DFT results

formula & case & theory & remark & W Bader charge (ground state) [e] & W Bader charge (core-hole state, incl. hole charge) [e] & range (max − min) of W 4f7/2 shifts over like atoms in the initial-state approximation [eV] \\
\hline
pristine tungsten (110) substrate & surface W atom (bonded to 10 W, and to Cl of the adsorbate; level with the adsorbate-free surface's top heavy atom; one of 4 alike) beside the adsorbed product of the step WCl4* → WCl3* + Cl* (earlier: WCl5 dissociates at its bond to Cl), coverage 0.88 × 10¹⁴ cm⁻² & r2SCAN on r2SCAN+rVV10 geometries & the product may have lower forms & 0.12 & -0.43 & 0.10 \\